Formula	Space group	System	Theory	Remark	γ_surf [J/m2]	measured
GaAlO3	No. 148	(11-20) surface, 7.4 Å film	MACE-MPA-0 (machine-learned potential)	-	1.52	-
rutile vanadium dioxide	-	(100) surface, 11.3 Å film	PET-OMAD-S (machine-learned potential)	-	0.72	-
indium antimonide (InSb)	-	(110) surface, 7.0 Å film	MACE-MPA-0 (machine-learned potential)	-	0.40	-
ZrFePdSi2	No. 119	(100) surface, 7.7 Å film	GGA-PBEsol	doubtful: it includes the strain energy of another functional's geometry	2.39	-
InBi	P4/nmm	(100) surface, 9.7 Å film	GGA-PBEsol	-	0.50	-
TiTaGe2Si2	F222	(110) surface, 4.2 Å film	GGA-PBEsol	-	2.14	-
NaBeAs	No. 194	(11-20) surface, 5.7 Å film	PET-OMat-S (machine-learned potential)	-	0.80	-
TiW2	No. 65	(010) surface, 20.2 Å film	r²SCAN	-	2.86	-
zinc-blende cadmium oxide	-	(110) surface, 5.4 Å film	GGA-PBEsol	-	0.84	CdO (Fm-3m): mean surface energy = 0.5 J/m² (rough surface enthalpy from heat of dissolution of powder, heat of solution calorimetry)
B2 TiRu	-	(110) surface, 12.9 Å film	r2SCAN+rVV10	doubtful: it includes the strain energy of another functional's geometry	3.09	-
ReRu3	P63/mmc	(0001) surface, 4.3 Å film	SevenNet-0 (machine-learned potential)	-	2.22	-
niobium carbide (NbC)	No. 194	(0001) surface, 4.4 Å film	GGA-PBE	-	1.89	NbC (Fm-3m): mean surface energy = 2.35 J/m²
RbAgHfTe3	No. 11	(010) surface, 4.2 Å film	PW91	doubtful: it includes the strain energy of another functional's geometry	0.23	-
cesium triiodide (CsI3)	No. 62	(001) surface, 15.7 Å film	GGA-PBEsol	doubtful: it includes the strain energy of another functional's geometry	0.11	-
titanium dioxide-II	-	(001) surface, 9.8 Å film	DFT-LDA	-	1.49	TiO2 (rutile, P42/mnm): mean surface energy = 2.2 J/m² (surface enthalpy)
TiSi	P63/mmc	(10-10) surface, 11.8 Å film	GGA-PBE	doubtful: it includes the strain energy of another functional's geometry	1.36	-
WMoSi4	No. 123	(110) surface, 9.0 Å film	optB88-vdW	doubtful: it includes the strain energy of another functional's geometry	2.31	-
rock-salt hafnium carbide	No. 225	(001) surface, 20.7 Å film	GGA-PBE	-	1.90	HfC (phase not stated): mean surface energy = 1.825 J/m² (1773 K, multiphase equilibrium)
FeCoNi	No. 107	(100) surface, 6.2 Å film	GGA-PBE	-	2.34	-
LiNiO2	I41/amd	(001) surface, 6.3 Å film	GGA-PBEsol	doubtful: it includes the strain energy of another functional's geometry	1.46	-
L21 VCo2Sn	-	(110) surface, 8.4 Å film	DFT-LDA	doubtful: it includes the strain energy of another functional's geometry	1.61	-
YRh2Ge2	I4/mmm	(100) surface, 8.2 Å film	r2SCAN+rVV10	-	1.99	-
TiMn2Sn	Ama2	(100) surface, 8.8 Å film	PW91	doubtful: it includes the strain energy of another functional's geometry	1.33	-
TiCrP	No. 189	(10-10) surface, 16.5 Å film	DFT-LDA	doubtful: it includes the strain energy of another functional's geometry	3.05	-